Computed values

| formula | space group | method | density of electronic states g(E) within roughly 0.2 eV on either side of the Fermi level [states/eV per atom] | Fermi-surface average of v$_{F}$ [10⁵ m/s] |
|---|---|---|---|---|
| Ir$_{2}$ZnGe | #225 | HSE06 hybrid DFT | 0.156 | 5.104 |